| Formula | Space group | System | Theory | Remark | Highest zone-center phonon frequency [cm⁻¹] |
|---|---|---|---|---|---|
| WMnIrRh | I-4m2 | - | r2SCAN meta-GGA | not the ground state; without LO-TO splitting | 242 |
| ZrNi2Si2 | I4/mmm | (001) biaxial strain, ε = -1.2% | SevenNet-l3i5 (machine-learned potential) | without LO-TO splitting | 488 |
| In2GaAl2As5 | R3m | - | r2SCAN meta-GGA | without LO-TO splitting | 373 |
| In3Al2N3P2 | R3m | - | PET-OMat-S (machine-learned potential) | without LO-TO splitting | 684 |
| TiMo3S6Te2 | P3m1 | +1.5% biaxial strain in the (0001) plane | r²SCAN+D3(BJ) | without LO-TO splitting | 434 |
| ZrIr2Zn | P4/mmm | (110) biaxial strain, ε = -1.5% | HSE06 hybrid DFT | without LO-TO splitting | 235 |
| YLiS2 | P2/m | - | PET-OMAD-S (machine-learned potential) | without LO-TO splitting | 389 |
| AgPbSeF | P4/nmm | (001) biaxial strain, ε = -1% | r2SCAN meta-GGA | without LO-TO splitting | 258 |
| MgSc2HfO6 | R-3 | - | r2SCAN meta-GGA | without LO-TO splitting | 665 |
| ScMgAl | Imma | - | HSE06 hybrid DFT | without LO-TO splitting | 437 |
| Sc3TiCu4 | P4/mmm | - | DFT (PBEsol) | without LO-TO splitting | 246 |
| KLaSn2O6 | C2/m | - | DFT (PBEsol) | without LO-TO splitting | 725 |